Simulation summary

r2SCAN+rVV10 predicts that the reaction Ga(dmae)2* + F* + Hdmae(g) → Ga(dmae)3* + HF(g) (dmae = 2-dimethylaminoethoxide) at a top Ga atom (originally bonded to 5 F) on fivefold site on the (01-12) surface of GaF3 (2.01 nm² cell) (remark: not checked against measurements; a state may be metastable) has a ΔE_rxn for the ligand-uptake step of -0.05 eV.
rev-vdW-DF2//r2SCAN+rVV10 predicts that the reaction Zr(HCOO)* + F* + HCOOH(g) → Zr(HCOO)2* + HF(g) at the added Zr atom (originally bonded to 6 F) on β-ZrF4(100) + 1 ZrF4 unit (1.54 nm² cell) (remark: not checked against measurements) has a ΔE_rxn for the ligand-uptake step of -0.38 eV.